Computed values

Compound & Symmetry & System & Functional & Remark & Result \\
\hline
an O vacancy near the interface of amorphous La2O3 on amorphous SiO2 & - & 2.4 Å into the amorphous La2O3 from interface 1, total charge 0, reaction: the O vacancy + H2 → 2 H on its cations & hybrid DFT (HSE06) & one path at one site in one model; a doubtful saddle; no saddle lies above both ends; a lower spin state wasn't relaxed; not checked against measurements & transition-state energy relative to the isolated neutral site and gas-phase H₂ 0.26 eV \\
amorphous InGaZnO4 (cooled at 3 K/ps) & - & O atom (neighbours Ga at 1.85 Å (which has 4 O), Ga at 1.88 Å (4 O), Ga at 1.89 Å (4 O)), defect-free, quenched sample 5, 1 eV broadening, energy scale calibrated to ZnO's measured peak & r²SCAN with a full core hole & not checked against measurements; a learned potential made the glass & O K-edge σ_abs at peak 1 of 2 1.01 Mb; oxygen K-edge photoabsorption cross section at peak 2 of 2 1.22 Mb \\
NbC & Fm3̄m, #225 & Pt_Nb & DFT (r2SCAN) & not checked against measurements & solution energy of Pt relative to bulk Pt and bulk Nb 5.04 eV \\
tin-doped tetragonal-phase ZrO₂ (P42/nmc), doping level 6.25% of cation sites & - & epitaxial constraint: polar phase (111), biaxial strain 0%, orientation of lowest energy for this phase, 1 SQS, Zr₃₀Sn₂O₆₄ & r²SCAN+rVV10 & - & crystal volume per cation-sublattice site 33.74 Å^3; σin-plane, mean (+ tensile, − compressive) 0.1 GPa \\
(Lu + Ta)-doped rutile TiO₂ (16-f.u. cell, Ti sites substituted with 1 Lu and 1 Ta) & - & energetically most favorable arrangement found, stress-free monoclinic cell (Cm), referred to ideal rutile axes with a ≤ b & DFT-PBEsol & the same calculation in PBEsol on the r2SCAN+rVV10 structure missed its lab check; the rutile cell can't hold a distortion that may lower it & electronic contribution to the permittivity along a 6.86; electronic dielectric constant ε∞ along b 6.86; c-axis electronic dielectric constant 8.00 \\
adsorbate-free Si₀.₇₅Ge₀.₂₅(001)-(2×1) with its in-plane lattice constrained to that of Si (−1.0%) & - & reaction Se (adatom) + Si (top layer) → Se (top layer) + Si (adatom) (an adatom's exchange into the top layer), periodic surface cell, 2.36 nm² & HSE06-D3(BJ)//r²SCAN+rVV10 & not checked against measurements; a bare dimer is flat rather than buckled in some state; one random arrangement of the alloy & E_rxn 0.42 eV \\
alpha-Al₂O₃ & - & Mg_Al–Ge_Al complex, charge -1, spin 1/2, about C3 symmetry, nucleus: Al with 6 O at 1.85 to 2.00 Å, 3.53 Å from the atom with the most spin, mean of 3 alike & PBEsol on HSE06 geometries & this charge is never the stable one & aluminum-27 nuclear quadrupole coupling eQV_zz/h -3.57 MHz; Voronoi spin population of the atom 0.002 electrons \\
amorphous In-Zn oxide (In:Zn = 2:1) & - & In atom (bonded to 5 O; 3.90 Å from the defect) at interstitial H (charge -1; as H on metal; nearest metals Zn at 1.7 Å, In at 2.0 Å, Zn at 2.5 Å, In at 3.1 Å and In at 3.3 Å) & HSE06 on r²SCAN geometries & such values missed their lab check, which had only other elements; a learned potential made the glass; usually not the lowest form at this charge; includes a lasting rearrangement of the glass & ¹¹⁵In quadrupolar coupling constant C_Q 200 MHz \\
non-crystalline Si₃N₄ with surface concentrations [NH₂] = 4.3 nm⁻² and [NH] = 4.3 nm⁻² & - & etch step (*N)2SiF2 + HCl(g) → (*N)SiClF2 + *NH (HCl breaking the Si-N back bond; once the site has reacted with 1 HF), attack on the 1.71 Å bond of the Si with pre-reaction bonds to F (1.59, 1.60 Å) and N (1.71, 1.73 Å), in a cell of 1.16 nm² & RPBE//r²SCAN+rVV10 & r2SCAN+rVV10 missed its lab check on barriers; a higher saddle may lie on the way; a proton is already shared or passed in the adsorbed state; its edge-sharing tetrahedra may be unusually reactive; one patch of a glass that a learned potential made; one site of one small amorphous model; the saddle covers only a later part of the step; the saddle may be that of another motion; the surface is metastable, as it has a lower form & Ea (from the adsorbed state) 1.45 eV \\
α-cristobalite SiO₂(101) with single silanols (one OH per surface Si) at 4.9 per nm² & - & reaction O-Sb(NMe2)2* + H2O + H2O → O-Sb(NMe2)(OH)* + HNMe2 + H2O (co-reactant's ligand exchange; following O-H* + Sb(NMe2)3 → O-Sb(NMe2)2* + HNMe2; the grafted Sb is bonded to one O of the surface), periodic surface cell, 1.63 nm² & r²SCAN+rVV10 & - & ZPE correction to the activation barrier, relative to the adsorbed state -0.13 eV; zero-point energy correction to the transition-state energy relative to the separated reactants 0.08 eV; zero-point correction to the co-adsorption energy of both molecules before reaction 0.21 eV; change in the reaction energy on including ZPE, for separated reactants going to separated products 0.07 eV \\
monoclinic HfO2 & P21/c & Sn on Hf's site next to interstitial Cu, charge +3 & DFT (r2SCAN) & such values missed their lab check & initial-state O 1s core-level binding-energy shift relative to the perfect crystal (single atom 3.1 Å from the defect center, lower value of the 2 inequivalent sites at that distance) 0.65 eV; initial-state O 1s core-level shift (CLS, binding-energy scale) from pristine bulk for one atom in the shell 3.1 Å from the defect center, higher in value of the shell's 2 site classes 0.75 eV; ΔEB(O 1s) w.r.t. perfect bulk (initial-state approx., 1 atom, 3.4 Å from defect center) 0.66 eV; ΔEB(O 1s) w.r.t. perfect bulk (initial-state approx., 1 atom, 3.5 Å from defect center) 0.82 eV; ΔEB(O 1s) w.r.t. perfect bulk (initial-state approx., 1 atom, 3.6 Å from defect center) 1.94 eV; ΔEB(O 1s) w.r.t. perfect bulk (initial-state approx., 1 atom, 3.7 Å from defect center) 0.71 eV \\
Ga-Zn-O in the amorphous phase (Ga:Zn at. ratio 1:2) & - & Zn atom (bonded to 4 O; 3.36 Å from the defect) at an O vacancy (charge 0; the missing O was bonded to 1 Ga and 2 Zn; nearest metals Zn at 1.6 Å, Zn at 1.6 Å, Ga at 1.6 Å, Zn at 3.3 Å and Zn at 3.4 Å) & LAK on r²SCAN geometries & such values missed their lab check; a learned potential made the glass & ⁶⁷Zn quadrupolar coupling constant C_Q 12.8 MHz \\
Si(100)-(2×1) with two F atoms per dimer, one at each end & - & N atom (bonded to 2 C and Hf; N-C 1.45 Å, N-Hf 2.06 Å) of intact adsorbed HfCp(NMe2)3, coverage 0.85 × 10¹⁴ cm⁻² & PBEsol ΔSCF on r²SCAN+rVV10 geometries & not checked against measurements; partly dissociated, with a bond stretched by over 18%; at best metastable, as a reacted form is lower & core-level shift of N 1s, referenced to N bonded to 2 C and Hf in isolated HfCp(NMe2)3, mean of 3 such atoms 0.56 eV \\
thermal atomic layer deposition of Pt on Pt(111) using Pt(CH₃)₂(CO)₂, CH₃CH₂I and H₂, pulsed in that order & - & doses: 10 Pa for 2 s then 100 Pa for 10 s then 100 Pa for 10 s, with 5 s purges & a mean-field microkinetic model on optB88-vdW//rev-vdW-DF2 (worse than guessing on published processes) & this model missed its lab check; the model has no sink for the precursor's carbon, so any that stays limits growth; self-limited growth & net Pt GPC at 100 °C 6.5 atoms/nm² \\
gas-phase conversion of BCl₂NH₂ to BCl(NH₂)₂ via protonolysis by NH₃ with release of HCl & - & - & transition-state theory with Eckart tunneling on ωB97M-V//ωB97X-D3(BJ) & this method missed its lab check on rates & log₁₀[k∞(100 °C)/(cm³ molec⁻¹ s⁻¹)] -18.5; log₁₀[k∞(200 °C)/(cm³ molec⁻¹ s⁻¹)] -17.3; log₁₀[k∞(300 °C)/(cm³ molec⁻¹ s⁻¹)] -16.6; log₁₀[k∞(400 °C)/(cm³ molec⁻¹ s⁻¹)] -16.0 \\
cubic In₂O₃ & - & Ir_In, In site surrounded by 6 O atoms averaging 2.18 Å away, m_tot(q = +3) = 3 μB, m_tot(q = +2) = 2 μB & DFT (r2SCAN) & one charge would lose its carrier to a band & mass-weighted atomic displacement between the relaxed +3 and +2 charge states 1.52 amu^½ Å; maximum ionic displacement between the +3 and +2 charge states 0.10 angstrom \\